Computed values

At the Stillinger-Weber (force field) level, CdHgZn2Te4 (Pm, monoclinic) shows a Voigt–Reuss–Hill shear modulus of 18.71 GPa, an E_Hill of 49.71 GPa, an isotropic Poisson ratio (VRH) of 0.328, a polycrystalline P-wave velocity of 3.382 km/s, a speed of sound (shear waves, polycrystal) of 1.710 km/s and a θD from the mean sound velocity of 181.8 K.
According to PET-OMat-S (machine-learned potential), Sc3VRu4 (P4/mmm, tetragonal) has a Voigt–Reuss–Hill shear modulus of 66.32 GPa, an E_Hill of 174.4 GPa, an elastic constant C11 of 290.1 GPa, an elastic constant C12 of 95.71 GPa, an elastic constant C13 of 97.78 GPa and an elastic constant C33 of 251.1 GPa.
According to PET-MAD-S 1.6 (machine-learned potential), ordered InTe0.5S0.5 (Pmn2_1, orthorhombic) (remark: doubtful: it relaxed to a cell whose proportions differ from the given one's by over 8%) has a Voigt–Reuss–Hill shear modulus of 16.22 GPa, an E_Hill of 40.00 GPa, an isotropic Poisson ratio (VRH) of 0.233, a polycrystalline P-wave velocity of 2.910 km/s, a speed of sound (shear waves, polycrystal) of 1.717 km/s and a θD from the mean sound velocity of 183.6 K.
At the BEEF-vdW level, CsRbNb2N4 (F-43m, cubic) shows a Voigt–Reuss–Hill shear modulus of 30.07 GPa, an E_Hill of 81.55 GPa, an elastic constant C11 of 119.0 GPa, an elastic constant C12 of 81.88 GPa, an elastic constant C44 of 41.57 GPa and a largest normal-mode wavenumber at the simulation cell's Brillouin-zone center of 1041 cm^-1.
According to PET-OMat-S (machine-learned potential), Ti2CoNiSi2 (Pmc2_1, orthorhombic) has a Voigt–Reuss–Hill shear modulus of 92.25 GPa, an E_Hill of 234.2 GPa, a largest normal-mode wavenumber at the simulation cell's Brillouin-zone center of 425.9 cm^-1, a mixing energy relative to TiCoSi and TiNiSi in the Pnma structure of 5.927 meV atom⁻¹, an isotropic Poisson ratio (VRH) of 0.270 and a polycrystalline P-wave velocity of 7.169 km/s.
At the PET-OMAD-S (machine-learned potential) level, Ti4SiN2 (Cmcm, orthorhombic) shows a Voigt–Reuss–Hill shear modulus of 107.2 GPa, an E_Hill of 270.8 GPa, an isotropic Poisson ratio (VRH) of 0.262, a polycrystalline P-wave velocity of 8.181 km/s, a speed of sound (shear waves, polycrystal) of 4.643 km/s and a θD from the mean sound velocity of 675.0 K.
According to MACE-MPA-0 (machine-learned potential), RuNiSi (Pnma, orthorhombic) has a Voigt–Reuss–Hill shear modulus of 105.0 GPa, an E_Hill of 274.4 GPa, an isotropic Poisson ratio (VRH) of 0.307, a polycrystalline P-wave velocity of 6.578 km/s, a speed of sound (shear waves, polycrystal) of 3.470 km/s and a θD from the mean sound velocity of 505.6 K.
At the SevenNet-l3i5 (machine-learned potential) level, KRbSe2O8F2 (P1, triclinic) shows a Voigt–Reuss–Hill shear modulus of 5.38 GPa, an E_Hill of 13.89 GPa, a largest normal-mode wavenumber at the simulation cell's Brillouin-zone center of 909.2 cm^-1, a mixing energy relative to RbSeO4F and KSeO4F in the P-1 structure of 1.588 meV atom⁻¹, an isotropic Poisson ratio (VRH) of 0.291 and a polycrystalline P-wave velocity of 2.470 km/s.